| Formula | Symmetry | Case | Theory | Nearest-neighbour distance of Sn in the bulk, charge state +1 [Å] | q_Löwdin(Sn), bulk, defect charge +1 [e] |
|---|---|---|---|---|---|
| In1 P1 | F4̄3m, No. 216 | Sn on In's site at the In core of the 30° Shockley partial, Burgers vector 1/6⟨112⟩, line along ⟨110⟩, glide plane (111), core structure: glide set, with its core atoms paired along the line, one defect per 16.7 Å of line | DFT (r2SCAN) | 2.54 | 0.59 |